Ti8N4O [No. 115] was studied in PBEsol+DMFT, where its max. long-lived d moment (PM state) equals 0.158 μB and its maximum equal-time d-shell moment equals 1.587 μB.
Al2CS [No. 122] was studied in DFT (r2SCAN), where its enthalpy of formation equals -0.76 eV per atom.